At the B3LYP-D4/C-PCM level, the second transition state in the aqueous cleavage of the Si-C bond of Si(OH)2F-CH3 (a cluster model of a low-k organosilicate) by F⁻ with NH4⁺ (3 further explicit waters, etchant at 1 mol/L, its parts already together, associative path; at this point: Si-C breaks and H transfer) shows an internuclear distance of the scissile Si–C bond to the leaving group of 2.438 Å and a modulus of the imaginary frequency ω_i of 1337 cm-1.

According to rev-vdW-DF2, HCl adsorbed on Si-terminated IrSi(011) (axes b < a < c) precovered with 5.1 OH per nm² (slab area 1.57 × 10⁻¹⁴ cm² per cell) has a sum of net atomic Bader charges over the adsorbate of -0.03 e, a work function shift upon adsorption of 0.27 eV and an upper end of the adsorbate's harmonic vibrational spectrum of 2128 cm-1.

At the r2SCAN+rVV10 level, a bilayer of PtSSe (S-Pt-Se from the bottom) on GaS with its upper layer shifted 7/12 of the cell's long diagonal from AbbA AbC stacking (planes lettered upward from the bottom, anions in caps, common lattice by strain, AbbA BcA registry at 1/3) (remark: not checked against measurements) shows a total-energy difference E_tot − E_tot(AbbA BcA) of 12.19 meV per unit cell, a vertical distance between the nearest atomic planes of adjacent layers of 3.122 Å and an electrostatic potential step Δφ across the slab (vacuum above minus below) of 611.5 mV.

At the HSE06 on r2SCAN geometries level, W on C's site at the 30° Shockley partial in C in Fd-3m (Burgers vector 1/6⟨112⟩, line along ⟨110⟩, glide plane (111), core structure: glide set, with its core atoms paired along the line, one defect per 10.1 Å of line) (remark: the same calculation in r2SCAN missed its lab check in Si) shows an E_b to the dislocation (E_b > 0 attractive), E_F at midgap, q_core = -2, q_bulk = 0 of 4.62 eV, a defect–dislocation binding energy for q = +2, positive for attraction of 4.25 eV, a defect–dislocation binding energy for q = +1, positive for attraction of 3.98 eV and a defect–dislocation binding energy for q = 0, positive for attraction of 3.46 eV.

At the PBEsol ΔSCF on r2SCAN+rVV10 geometries level, an Al atom (in CH3AlCl; bonded to C and Cl, and to 2 O of the surface) of reacted AlMe2Cl (split into CH3AlCl (on Ga and O) and CH3 (on Ga)) on pristine β-Ga2O3(010) (θ = 0.73 nm⁻²) (remark: its lab check passed, but had no case like this; the surface is metastable, as it has a lower form; its calibration, in a metal, may not carry over; other products may be lower) shows an Al 2p3/2 binding energy (referenced to the vacuum level of the adsorbate-free surface, calibrated to one measured line) of 79.87 eV.

At the ωB97X-D3(BJ) level, the transition state of the gas-phase abstraction Pt(CH3)2(CO)2 + OH → Pt(CH2)(CH3)(CO)2 + H2O (doublet path) shows a breaking carbon–hydrogen bond distance of 1.16 Å, a breaking-bond C-H MBO of 0.77, a bond-forming O···H distance of 1.47 Å and a Mayer bond order (MBO) of the O–H bond being formed of 0.27.

According to transition-state theory on r2SCAN+rVV10 with RPBE's prefactor, a single Al adatom at an A step (with a square microfacet) of Ni(111) (remark: this method missed its lab check on barriers) has a hopping rate per path for step descent at 25 °C of 51000 s⁻¹, a hopping rate per path for step descent at 100 °C of 1.9e+06 s⁻¹, a hopping rate per path for step descent at 250 °C of 1.2e+08 s⁻¹ and a hopping rate per path for step descent at 400 °C of 1.1e+09 s⁻¹.

According to RPBE, the Mo atom adsorbed on Mo/Si-terminated MoSi2(103) (C11b phase) (ideal truncation of the bulk crystal) (remark: the same calculation in r2SCAN missed its lab check on pure metals' adatoms; its lowest form is Mo on Si's site plus Si adatom; a lower path may exist; this ideal face wouldn't be stable in equilibrium) has a migration barrier across [010] of 1.40 eV and a saddle-point energy E_sp for jumps transverse to [010], measured from the unreconstructed defect of 0.63 eV.